[binary-encounter-Bethe (BEB) theory on Hartree-Fock orbitals with an ωB97M-V threshold] gaseous HfCl4(NMe3), name: tetrachloro(trimethylamine)hafnium (remark: not checked against measurements): electron-impact ionisation rate coefficient for Maxwellian electrons at kT = 2 eV = 3.2e-16 m³/s
[PBEsol ΔSCF on r²SCAN geometries] wurtzite AlN [P63mc], Li on Al's site next to Y on Al's site, charge -2, atom: Y with 5 N at 2.08 to 2.74 Å, part of the defect (remark: such values missed their lab check, which had only other elements): Y 3d core-level shift with respect to Y_Al in the 0 charge state = -1.25 eV
[r²SCAN+rVV10] BaTiO₃ (perovskite, 8 f.u. cell, 2 Sr in place of Ba, 2 Zr in place of Ti), single SQS, zero stress, space group Cm, pseudocubic a ≤ b ≤ c (remark: not checked against measurements; includes local shifts around the defects): average Ti polar off-centering along a = 0.068 Å, polar displacement parallel to b averaged over titanium sites = 0.068 Å, mean Ti polar displacement ⟨uc⟩ = 0.174 Å
[r²SCAN with a full core hole] amorphous In-Ga-Zn-O (In:Ga:Zn = 1:2:1), O atom (neighbours Ga at 1.89 Å (which has 4 O), Ga at 1.94 Å (5 O), Ga at 1.95 Å (4 O); 3.29 Å from the defect) at an O vacancy (charge +2; the missing O was bonded to 1 In and 2 Ga; nearest metals Ga at 2.1 Å, Ga at 2.3 Å, In at 3.2 Å, In at 3.4 Å and Ga at 3.5 Å) (remark: such values missed their lab check; a learned potential made the glass; the structure isn't a minimum in HSE06; includes a lasting rearrangement of the glass): defect-induced shift of the same atom's O K-edge onset = 0.28 eV, defect-induced shift of the same atom's O K-edge absorption centroid = 0.09 eV
[DFT-HSE06] ordered In₀.₇₅Al₀.₂₅As [P4̄3m], Sr substituting for Al (Sr_Al), ordered structure, atoms exchanged with the bulk elements (remark: not checked against measurements): defect formation energy E^f for a mid-gap Fermi level = 0.94 eV, lowest-formation-energy charge state at midgap = -1 e, E_form at the VBM (q = 0) = 1.17 eV, E_form at the VBM (q = -1) = 1.46 eV
[DFT-r2SCAN] 3C-gallium phosphide, defect pair of Cd substituting for Ga and O substituting for P (Cd_Ga–O_P), charge -2, Cs symmetry, atom: the defect's O, with 2 Ga and 1 Cd as neighbours: Einstein wavenumber ν̃_E in the stiffest direction with the remaining atoms held fixed = 619 cm⁻¹, Einstein-oscillator wavenumber ν̃_E for one atom vibrating along its second-stiffest axis in an otherwise rigid lattice = 347 cm⁻¹, ν̃_E (softest axis, all other atoms fixed) = 159 cm⁻¹
[HSE06 (partly with r²SCAN force constants) + T-matrix] wurtzite gallium nitride [P6₃mc], Pt substituting for Ga (Pt_Ga), neutral defect with 3 unpaired electrons (remark: not checked against measurements; leaves out scattering by the defect's spin or reorientation): lowest resonant phonon-scattering frequency, sharp or broad, from the scattering phase shifts = 2.3 THz
[DFT-r2SCAN] rhombohedral lanthanum aluminate [R3̄c], Cr substituting for Al (Cr_Al), net magnetization 2 μB (q = +1), 3 μB (q = 0) (remark: such values missed their lab check): emission FWHM at 0 K for electron capture in charge state +1 = 0.53 eV
[a mean-field microkinetic model on RPBE//rev-vdW-DF2 (worse than guessing on published processes)] three-reactant thermal ALD of molybdenum on the Mo(321) facet, with a Mo(C₆H₆)₂ dose, then an O₂ dose, then a H₂ dose, doses: 10 Pa for 2 s then 100 Pa for 10 s then 100 Pa for 10 s, with 5 s purges (remark: this model missed its lab check; every site acts as a step edge in the model; the precursor already loosens a ligand as it lands; the model has no sink for the precursor's carbon, so any that stays limits growth; saturation is unsure, as dense layers rebuild the surface; self-limited growth): net Mo growth per cycle at 400 °C = 3.8 atoms/nm²
[r²SCAN+rVV10 on rev-vdW-DF2 geometries] clean Cu(100), ordered monolayer of the carboxylic acid C7H5F9O2 (R-COOH → RCOO* + ½ H2, R = 1H,1H,2H,2H-perfluorohexyl), coverage 3.16 molecules nm⁻², 1 per surface cell (remark: this kind of calculation missed its lab check; such changes were mostly too negative): work function difference (coated minus uncoated) = 0.64 eV
[HSE06 on r²SCAN geometries] amorphous Ga-Zn oxide (Ga:Zn = 5:1), Ga atom (neighbours O at 1.92, 1.96, 1.99 and 2.06 Å; H at 1.60 Å; nearest metal Ga at 2.87 Å; 1.6 Å from the defect) at interstitial H (charge -1; as H on metal; nearest metals Ga at 1.6 Å, Zn at 2.0 Å, Ga at 3.1 Å, Zn at 3.1 Å and Zn at 3.2 Å) (remark: such values missed their lab check; a learned potential made the glass; usually not the lowest form at this charge; includes a lasting rearrangement of the glass): ⁷¹Ga QCC (C_Q) = 31.5 MHz, EFG tensor asymmetry = 0.84
[r²SCAN-D4//ωB97X-D3(BJ)] ligand-exchange pathway from SiBr₄ + BCl₃ to SiBr₃Cl + BBrCl₂ in the gas phase (remark: not checked against measurements): ΔH‡ (298 K, singlet path, vs. separated reactants) = 138.1 kJ mol⁻¹
[transition-state theory with Eckart tunneling on ωB97M-V//ωB97X-D3(BJ)] the gas-phase oxidative addition Mo(C6H6)(CO)2 + CH4 → MoH(C6H6)(CH3)(CO)2 (remark: this method missed its lab check on rates; part of the path wasn't followed, so the barrier may be higher; may be far slower at low pressure): log10 per-collision reaction probability (HPL, 100 °C) = -9.1, log10 per-collision reaction probability (HPL, 200 °C) = -8.0, log10 per-collision reaction probability (HPL, 300 °C) = -7.2, log10 per-collision reaction probability (HPL, 400 °C) = -6.6
[r²SCAN+rVV10] clean Ru(0001), band of the symmetric W-C stretch of C bonded to O and W (one mode per cell) at the reacting site after the step W(CO)6 → W(CO)5* + CO*, 1.0 nm² per periodic cell (remark: such values missed their lab check in r2SCAN+rVV10; the product may have lower forms): harmonic vibrational frequency = 440 cm⁻¹
[DFT-r2SCAN] amorphous In-Ga oxide (In:Ga = 3:1), In atom (bonded to 5 O; to 6 O without the defect; 2.72 Å from the defect) at interstitial H (charge -1; as a hydroxyl; nearest metals Ga at 2.3 Å, In at 2.7 Å, In at 2.8 Å, In at 2.9 Å and In at 3.1 Å) (remark: not checked against measurements; a learned potential made the glass; metals trap two of the electrons, and in HSE06 such forms are almost never as stable as charge +1; includes a lasting rearrangement of the glass; without the cell's charged background, about 0.2 eV higher per unit of positive charge; with the core hole its sign may differ): ΔEB(In 1s, initial state) with respect to the pristine-film In average = 0.29 eV, initial-state ΔBE(In 1s) vs. the same atom without the defect = 0.16 eV
[r²SCAN+rVV10] one V atom on a free-standing octahedral (1T) HfSe₂ monolayer missing one Se atom from its upper face (remark: not checked against measurements; may not be converged): permeation barrier through the sheet from the upper side, relative to the adsorption site where the atom lands = 1.91 eV, Ea for penetration of the sheet from below, from the landing site = 1.95 eV
[HSE06 ΔSCF on r²SCAN+rVV10 geometries] Si(111):Cl with a single Cl on every topmost Si atom, surface Si atom (bonded to 3 Si, and to F of the adsorbate; 1.3 Å below the adsorbate-free surface's top heavy atom) beside reacted F2 (split into 2 × F (on Si)), θ = 0.87 nm⁻² (remark: other products may be lower): Si 2p3/2 BE (vs. E_vac of the adsorbate-free surface, one-point calibration to experiment) = 105.96 eV, Si 2p3/2 core-level shift with respect to the substrate line = 0.73 eV
[DFT-HSE06] amorphous In-Zn oxide (In:Zn = 1:5), interstitial H (charge 0; as H on metal; nearest metals Zn at 1.7 Å, Zn at 1.8 Å, Zn at 2.9 Å, Zn at 3.2 Å and Zn at 3.2 Å) (remark: not checked against measurements; a learned potential made the glass): −U/2 with U = E(q+1) + E(q−1) − 2E(q), positive if this form is never stable, counting only the hydride at -1 = 2.04 eV
[DFT-HSE06] diamond-cubic germanium [Fd3̄m], defect pair of a substitutional Ga impurity and a single vacancy (Ga_Ge–V_Ge), at the measured lattice, charge -2, spin 1/2, about Cs symmetry, nucleus: Ge with 4 Ge at 2.45 to 2.48 Å, 4.29 Å from the atom with the most spin, mean of 2 alike (remark: probably depends on the cell's size; sensitive to the k-mesh): spin-up minus spin-down electron count in the atom's Voronoi cell = 0.020 electrons, spin-up minus spin-down s occupation in the atom's PAW sphere = 0.001 electrons, net p-electron spin within the atom's projector augmented-wave sphere = 0.011 electrons
[DFT-HSE06] monoclinic hafnium oxide, defect pair of Mg substituting for Hf and an O monovacancy (Mg_Hf–V_O), O site with 3 Hf ligands, mean bond length 2.08 Å, net spin moment 0 μB when the charge is +2 and 1 μB when it is +1 (remark: one charge is never the lowest (negative U); one vibration describes it poorly; such values missed their lab check): ħΩ (charge +2, +2/+1 configuration coordinate) = 75 meV, Huang–Rhys factor in charge state +1, starting from the geometry of charge state +2 = 130, ħΩ (charge +1, +2/+1 configuration coordinate) = 29 meV
[r²SCAN on PBEsol geometries] Pt (platinum) [Fm3̄m], Pt-site Y impurity at the 60° dislocation (b = 1/2⟨110⟩), b = 1/2⟨110⟩, ξ ∥ ⟨110⟩, (111) glide plane, defect repeated periodically every 8.3 Å along the line (remark: this method missed its lab check in other metals): binding energy to the dislocation (positive = attractive) = 0.81 eV
[HISS] C on O's site with added H near the interface of amorphous Al2O3 on amorphous In3GaZn2O8, 0.3 Å into the amorphous Al2O3 from interface 1 (remark: one site in one model; includes a wider rearrangement of the stack; its depth differs with its charge; not checked against measurements): energy gain on capture of a free H atom (positive if bound) without change of the charge state +3 = 4.53 eV, energy gain on capture of a free H atom (positive if bound) without change of the charge state +1 = 4.04 eV
[BEEF-vdW on rev-vdW-DF2 geometries] clean Ni(111), ordered monolayer of the carboxylic acid C5H10O2 (R-COOH → RCOO* + ½ H2, R = butyl), coverage 3.85 molecules nm⁻², 1 per surface cell (remark: not checked against measurements; uncertain by about 0.2 μB): spin moment change Δms of the FM slab on coating = 0.1 μB per molecule
[PBE0-D3(BJ) on r²SCAN+rVV10 geometries] Hf₂Si₂O₅N₂ (amorphous), reaction Hf-O + NH3 → Hf-NH2 + H-O of one molecule with one Hf-O bond, site selected for a low-lying product state, Hf–O distance 1.96 Å, first shell of 6 O for the attacked Hf and 2 Hf for the leaving O, Hf–O–Hf = 147° (remark: a learned potential made the glass; the attacked bond doesn't fully break): calculated band gap Eg at Γ for the transition structure = 4.92 eV, calculated product-state energy gap of the cell at the Gamma point = 5.04 eV